Computed values

crystal; symmetry; theory; theoretical band gap Eg [eV]; observed
GaN₄PZn₂; #82; HSE; 3.9; -
F₆MgNaZn; #102; r²SCAN; 0.0; -
Au₃Y; #223; HSE; 0.0; -
Li₂S₃Th; #12; HSE; 3.4; -
C₈H₁₂O₆P₂; #14; HSE; 5.5; -
ordered K₀.₅Li₀.₅YCl₄; #10; r2SCAN+rVV10; 4.6; -
Ba₂InO₆Os; #225; GW (G₀W₀@r2SCAN); 2.3; -
Cr₂O₈PaSb; #119; r2SCAN+U; 0.4; -
BrInO₈S₂; #12; r²SCAN; 2.8; -
NiO₆PoSr₂; #12; HSE; 1.4; -
Cs2RbPu3F12; R-3m; HSE; 3.1; -
CaCu₃Ga₂O₁₂Ta₂; #201; HSE; 3.8; -
ClGaPo; #58; HSE; 2.2; -
CoLiMnO₄; #74; HSE; 3.3; -
FeLi₄O₆Si; #5; r2SCAN+U; 2.1; -
AuO₆PdTe; #15; r²SCAN; 0.3; -
BGe₂Ir₃Sc₃; #189; r²SCAN; 0.0; -
CeLaLi₂O₂Se₂; #99; HSE; 3.0; -
ordered In₀.₇₅Al₀.₂₅Sb; #121; GW (G₀W₀@r2SCAN); 0.8; -
Sr2MgAu3Ga4; P-4m2; r²SCAN; 0.0; -
RbSe₃Ti; #2; r2SCAN+rVV10; 0.8; -
Ag₂Ba₂Pd; #12; r²SCAN; 0.0; -
vacancy-ordered double perovskite Rb2PdBr6; Fm-3m; HSE; 1.3; -
lanthanum pentaphosphate; #14; HSE; 7.6; -
chalcopyrite ZnSiAs2; I-42d; HSE; 1.8; band gap = 1.74 eV (chalcopyrite, 300 K)
Ir₇Ni₂Y₃; #166; r²SCAN; 0.0; -
I₆K₂PuRb; #146; HSE; 3.0; -
CrHO₄Ti; #26; HSE; 3.5; -
F₇SiYb; #4; HSE; 6.3; -
C2H6O6S2Zn; Cc; HSE; 5.5; -
CRhTi₂; #166; r²SCAN; 0.0; -
Li₂Mg₃NpS₆; #12; HSE; 2.9; -